DFT results

We ran RPBE on r²SCAN geometries on substitutional palladium on an ruthenium site in a-Ru70Ta30 (mean over sites) (remark: the same calculation in r2SCAN missed its lab check; a learned potential made the glass; sites were chosen for an easy hop of the host's atom) and found that its vacancy-assisted diffusion activation energy measured from the Ru self-diffusion value (difference of migration barriers, less the binding to the vacancy) is -0.47 eV.
When V-for-Ru substitution in amorphous Ru50Ti50 (mean over sites) is calculated with r2SCAN (remark: this method missed its lab check; a learned potential made the glass; sites were chosen for an easy hop of the host's atom), the vacancy-assisted diffusion activation energy measured from the Ru self-diffusion value (difference of migration barriers, less the binding to the vacancy) is 0.02 eV.